Simulation summary

amorphous SiO2 with 4.1 OH per nm², reaction O-[C5H13O2Si]* + HfCp2Me2 → O-Hf(C5H5)2Me* + [C5H13O2Si]Me (HfCp2Me2 = bis(cyclopentadienyl)dimethylhafnium) at a full inhibitor layer of trimethoxy(propyl)silane (bound by Si(nPr)(OMe)3 + H* → SiC5H13O2* + CH4O; 2.8 per nm²), less one molecule per cell,, 1.45 nm² cell, gas at 10 Pa by transition-state theory on optB88-vdW//r2SCAN+rVV10 (remark: not checked against measurements; a higher saddle may lie on the way; from a constrained structure, not a true saddle; one patch of a glass that a learned potential made; the slab has a lower form; with estimated vibrations) => log10 of the net rate per site in s⁻¹, ignoring competing reactions (150 °C) -20.6, log10 of the net rate per site in s⁻¹, ignoring competing reactions (250 °C) -17.3, log10 of the net rate per site in s⁻¹, ignoring competing reactions (350 °C) -15.0
a-InGaZnO4 (low density, 5.53 g/cc), Zn atom (bonded to 4 O; 2.36 Å from the defect) at interstitial H (charge +1; as a hydroxyl; nearest metals Zn at 2.4 Å, Zn at 2.4 Å, Zn at 2.4 Å, Ga at 2.4 Å and In at 2.7 Å) by HSE06 on r2SCAN geometries (remark: such values missed their lab check; a learned potential made the glass) => quadrupole coupling C_Q of ⁶⁷Zn 23.2 MHz
a free-standing (111) film of 5 cation layers cut from polar orthorhombic (Pca21) HfO2, polar axis c, with 4 H2O taken up on each face per 45 Å² cell by r2SCAN+rVV10 (remark: not checked against measurements) => change from the bulk in the spacing between cation layers 1 and 2 (counted from the polarization's positive face) 0.9 %, change from the bulk in the spacing between cation layers 2 and 3 (counted from the polarization's positive face) 0.9 %, change from the bulk in the spacing between cation layers 3 and 4 (counted from the polarization's positive face) 0.7 %, change from the bulk in the spacing between cation layers 4 and 5 (counted from the polarization's positive face) 0.5 %
bare Mo(110) surface, surface Mo atom (bonded to 10 Mo, and to N of the adsorbate; 0.1 Å above the adsorbate-free surface's top heavy atom; one of 3 alike) beside the adsorbed product of the step Hf(NMe2)4 → Hf(NMe2)3* + NMe2*, θ = 0.89 nm⁻² by r2SCAN on r2SCAN+rVV10 geometries (remark: the product may have lower forms) => Bader charge of Mo (ground state) 0.24 e, Bader charge of Mo (with the core hole, counting its charge) -0.20 e
W atom at the [1-210]-axis symmetric tilt grain boundary on the (20-21) plane of hcp Ru, substitutional at a Ru site 2.4 Å from the GB plane, one solute per 0.72 nm² by r2SCAN (remark: this method missed its lab check) => segregation energy from a substitutional site in bulk Ru (negative if bound) -0.05 eV